DFT results

We ran PBEsol on Ga1 In1 Na2 Te4 in No. 121 and found that its formation enthalpy is -0.49 eV/atom.